First-principles data

AM05 run on bismuth(III) telluride, ultrathin sheet finished: computed energy band gap = 1.0 eV